{"formula": "monoclinic HfO2", "case": "carbon atom occupying an oxygen lattice site, at the O site with 4 Hf neighbors (average distance 2.20 Å), spin moment 1 μB in the -1 charge state and 0 μB in the -2 charge state", "xc": "DD-r²SCAN", "remark": "one charge is never the lowest (negative U); such values missed their lab check", "vertical emission energy for radiative capture of an electron by the defect in charge state -1 [eV]": 2.04, "optical ionization energy (vertical) for electron detrapping from charge -2 [eV]": 4.06}